Simulation summary

At the r2SCAN ΔSCF on HSE06 geometries level, an O atom (bonded to 2 Si at 1.63 to 1.64 Å with an angle of 143°; 4.3 Å from the defect's centre; 0.6 Å into the amorphous SiO2 from the Si0.75Ge0.25/SiO2 interface at the channel's upper face) at a Si vacancy with added H (charge 0; spin moment 1 μB; 2.7 Å into the Si0.75Ge0.25 from the Si0.75Ge0.25/SiO2 interface at the channel's upper face) in a stack of HfO<sub>2</sub>/SiO<sub>2</sub> on Si<sub>0.75</sub>Ge<sub>0.25</sub>(001) pseudomorphically strained to Si (remark: atoms' shifts narrowly missed their lab check; one small model of the interface; the alloy is an ordered stand-in; the mean of any spin-split line) shows a core-level O 1s binding-energy shift (relative to the same atom without the defect) of -0.01 eV.
According to rev-vdW-DF2, an ordered monolayer of the phosphonic acid C6H2F5O3P (R-PO(OH)2 → RPO3H* + ½ H2, R = pentafluorophenyl) on unmodified aluminum (111) (2.9 × 10¹⁴ molecules/cm², 1 per cell) (remark: this kind of calculation missed its lab check; such tilts were far too large) has a tilt of the tails from the surface normal of 41 degrees.
According to r2SCAN on HSE06 geometries, Zr on the Si site complexed with the F interstitial (Zr<sub>Si</sub>–F<sub>i</sub>) in α-quartz SiO<sub>2</sub> (charge 0, spin 1/2, about C1 symmetry, nucleus: Si with 4 O at 1.61 Å, 3.32 Å from the atom with the most spin) has a net spin on the atom (in its Voronoi cell) of -0.001 electrons.
According to DFT-r2SCAN, Al<sub>3</sub>Sc (No. 221) (ordered fcc (L1_2), tensile axis ∥ [211], σ<sub>ij</sub> = 0 except for the axial component) (remark: past the first instability in r2SCAN) has a shortest Al-Al distance (among the unstrained crystal's neighbours, at the highest stress) of 2.83 Å, a longest Al-Al distance (among the unstrained crystal's neighbours, at the highest stress) of 3.37 Å, a shortest Al-Sc distance (among the unstrained crystal's neighbours, at the highest stress) of 2.83 Å and a longest Al-Sc distance (among the unstrained crystal's neighbours, at the highest stress) of 3.37 Å.
At the HSE06 ΔSCF on r2SCAN+rVV10 geometries level, a Si atom (in Cl5Si2; bonded to 3 Cl and Si) of the adsorbed product of the step O-H* + Si2Cl6 → O-Si(SiCl3)Cl2* + HCl (SiCl3 = trichlorosilyl) on amorphous Al<sub>2</sub>O<sub>3</sub> surface at a coverage of 7.2 OH per nm² (areal coverage of 0.90 per square nanometer) (remark: not checked against measurements; one small patch, and a learned potential made the glass; the surface is metastable, as it has a lower form; the product may have lower forms) shows a core-level Si 2p3/2 binding-energy shift (relative to Si bonded to 3 Cl and Si in gaseous Si2Cl6) of -1.20 eV.
At the LAK on r2SCAN geometries level, an O atom (bonded to 1 Ga and 3 Zn at 1.83 to 2.11 Å) in amorphous Ga-Zn oxide (Ga:Zn = 1:2) (defect-free, quenched sample 3) (remark: such values missed their lab check; a learned potential made the glass) shows a quadrupole coupling C_Q of ¹⁷O of -2.55 MHz.
According to binary-encounter-Bethe (BEB) theory on G0W0 levels//ωB97X-D3(BJ), gaseous Ge(OH)(hfac) (name: (hexafluoroacetylacetonato)(hydroxo)germanium) (remark: not checked against measurements) has an electron energy at the peak of the ionization cross section of 100 eV.
According to r2SCAN+rVV10//rev-vdW-DF2, the Langmuir–Hinshelwood step N<sub>2</sub>H<sub>4</sub>* + Br* → NH<sub>2</sub>NH* + HBr* on the (321) surface of Mo precovered with 6.3 Br per nm² (surface cell area 1.11 nm²) (remark: not checked against measurements) has a reaction energy (each species adsorbed separately) of 1.35 eV.
At the rev-vdW-DF2 level, HCOOH adsorbed on Ru(0001) precovered with 2.9 CH2CHCH2 per nm² (1.02 nm² cell) shows a shortest bond from adsorbate O to surface Ru of 2.22 Å, a longest O-C bond length within the adsorbate of 1.31 Å, a C-H bond length within the adsorbate of 1.10 Å and a O-H bond length within the adsorbate of 1.05 Å.
At the ωB97M-V//ωB97X-D3(BJ) level, gaseous CrO2(NEtMe)2 (name: bis(ethylmethylamido)dioxochromium) (remark: spin-contaminated) shows a N 2p share of the orbital emptied by vertical ionization of 73 %, a H 1s share of the orbital emptied by vertical ionization of 11 %, a C 2p share of the orbital emptied by vertical ionization of 6 %, a O 2p share of the orbital emptied by vertical ionization of 6 % and a root-mean-square radius of the orbital emptied by vertical ionization of 2.2 Å.
At the DFT-HSE06 level, vanadium on the Dy site in bixbyite Dy<sub>2</sub>O<sub>3</sub> (24d Wyckoff site with 6 oxygen neighbors, average site–O distance 2.28 Å) (remark: this method missed its lab check) shows a highest stable charge of 2 e and a lowest stable charge of -1 e.
According to transition-state theory on RPBE//r2SCAN+rVV10, the reaction O-ZnMe* + H2O → O-Zn(OH)* + CH4 (co-reactant's ligand exchange; following O-H* + ZnMe2 → O-ZnMe* + CH4; the grafted Zn is bonded to one O and two OH of the surface) on hydroxylated β-Ga<sub>2</sub>O<sub>3</sub> substrate, (010) face, OH site density 5.8 nm^-2 (terminal) and 5.8 nm^-2 (bridging) (1.37 nm² surface cell) (remark: r2SCAN+rVV10 missed its lab check on barriers) has a log10 of the rate of crossing the barrier in s⁻¹ (from the gas at 1 Torr, per free site, 100 °C) of -13.1, a log10 of the rate of crossing the barrier in s⁻¹ (from the gas at 1 Torr, per free site, 200 °C) of -10.1, a log10 of the rate of crossing the barrier in s⁻¹ (from the gas at 1 Torr, per free site, 300 °C) of -8.1 and a log10 of the rate of crossing the barrier in s⁻¹ (from the gas at 1 Torr, per free site, 400 °C) of -6.7.
According to r2SCAN on HSE06 geometries, vanadium on the Si site in zinc-blende SiGe (an ordered alloy, charge -1, spin 1, about Td symmetry, nucleus: Ge with 3 Si at 2.38 to 2.39 Å and 1 V at 2.47 Å, 2.47 Å from the atom with the most spin, mean of 4 alike) (remark: the isotropic part lacks core polarization) has an isotropic ⁷³Ge hyperfine coupling a of 21.2 MHz and an axial ⁷³Ge hyperfine coupling b (A∥ = a + 2b) of 1.26 MHz.
At the DD-RSH-CAM level, Nb on the Zn site (Nb<sub>Zn</sub>) in MgZnO<sub>2</sub> (No. 26) (chemically ordered alloy) shows an emission width at 300 K (hole capture at charge +2) of 0.84 eV.
According to DFT-r2SCAN, a Zn atom (bonded to 4 O; 2.32 Å from the defect) at an O vacancy (charge +2; the missing O was bonded to 1 In, 1 Ga and 1 Zn; nearest metals Zn at 2.3 Å, In at 2.4 Å, Ga at 2.6 Å, In at 3.0 Å and In at 3.2 Å) in amorphous In-Ga-Zn-O (In:Ga:Zn = 2:3:1) (remark: such values missed their lab check; a learned potential made the glass; includes a lasting rearrangement of the glass; the sign means little, as η is near 1) has a quadrupole coupling C_Q of ⁶⁷Zn of 14.9 MHz and a field-gradient asymmetry η of 1.
According to DFT-r2SCAN, cleavage on the (100) plane of HfC (Fm-3m) (cut between atomic planes 2.32 Å apart, with Hf and C outermost on both sides) has a traction (at a rigid opening of 1.4 Å) of 12.5 GPa, a traction (at a rigid opening of 1.9 Å) of 6.01 GPa, a traction (at a rigid opening of 2.6 Å) of 2.15 GPa and a traction (at a rigid opening of 3.6 Å) of 0.51 GPa.